Simulation summary

Within PET-OMat-S (machine-learned potential), NiCuAl2 in P4/mmm is found to have a G_Hill of 55.81 GPa, an E_VRH of 147.4 GPa, an elastic tensor component C11 of 170.0 GPa, an elastic tensor component C12 of 123.2 GPa, an elastic tensor component C13 of 121.1 GPa and an elastic tensor component C33 of 163.5 GPa.
ordered Ru2Si0.5Ge0.5 in Pmc21, No. 26 was studied in r2SCAN, where its mean atomic volume equals 13.4 Å³/atom.
Within PBEsol, USbBi in P4/nmm (+1.2% biaxial strain in the (001) plane) is found to have a magnetization M of 0.00 μB per atom.
Within RPA@PBEsol, WCo2Pt in I-4m2, No. 119 (treated as non-magnetic) (remark: doubtful: it includes the strain energy of another functional's geometry) is found to have a relative energy (reference: run with ferromagnetic initial moments) of 46.03 meV per Co atom.
Within rev-vdW-DF2, TiPt3S3Te4Se in Cm, No. 8 ((100) plane strained biaxially by +0.8%) is found to have a mean atomic volume of 22.8 Å³/atom.
Within HSE06, ordered Sn0.25Ge0.75S0.25Se0.75 in I4mm, No. 107 is found to have a calculated bandgap of 0.54 eV.
InAl6P7 in R3m, No. 160 was studied in HSE06, where its mean atomic volume equals 21.2 Å³/atom.
NbPd2Al in P63/mmc, No. 194 was studied in r2SCAN, where its ΔH_f equals -0.50 eV atom⁻¹.
K2CdH4 in I4/mmm, No. 139 was studied in SevenNet-0 (machine-learned potential), where its mean atomic volume equals 16.4 Å³/atom.
SbAs3S4Te2 in Cm, No. 8 was studied in HSE06, where its average distance from the As site to its 4 nearest neighbors equals 2.575 angstrom.
Measurements on unstrained MgAl2O4 (Fd-3m) find a refractive index of 1.72 (mean index). Within DSH, magnesium aluminate spinel (under uniaxial strain of -0.75% in the [111] direction) is found to have a reflectance at 589 nm of 5.080 %, a 589 nm refractive index of 1.582, a k at 589 nm of 0.000, a 193 nm refractive index of 1.670 and a k at 193 nm of 0.000.
ordered Ge1.5Si1.5N4 in R3, No. 146 was studied in GLLB-SC, where its calculated smallest direct gap equals 5.074 eV.
Li2MgCoN2 in R3m, No. 160 was studied in HSEsol (remark: not the ground state), where its magnetization M equals 0.50 μB per atom.
Bi2MoO6 in I-42m, No. 121 was studied in GW (G₀W₀@HSE06), where its calculated smallest direct gap equals 4.190 eV.
GdCu2 in Imma, No. 74 was studied in SevenNet-l3i5 (machine-learned potential), where its mean atomic volume equals 18.4 Å³/atom.
Ti3Co4 in I4/mmm was studied in SevenNet-l3i5 (machine-learned potential) (remark: doubtful: it relaxed to a cell whose proportions differ from the given one's by over 8%), where its lowest optical phonon frequency at Γ (imaginary shown as negative) equals 106.3 cm^-1.